Computed values

Task: estimate the r²SCAN+U result for CuMg₁₄NiO₁₆ (space group Pmmm).
Answer: modulus of the nickel nuclear quadrupole coupling e²Qq/h 13.0 MHz and frequency of the uppermost Ni NQR line 6.56 MHz

Q: What does r²SCAN+rVV10 give for HfNd₂Rb₂S₆ (space group C2/m)?
A: The cell volume per atom is 29 Å³/atom.

Task: estimate the r²SCAN result for AsPdSb (space group P2₁3).
Answer: shortest Pd–As bond length 2.56 Å and shortest Sb–As bond length 2.63 Å

Task: estimate the r²SCAN+U result for Fe₃LaO₉Sr₂ (space group P-3m1).
Answer: electron band mass 0.29 m_e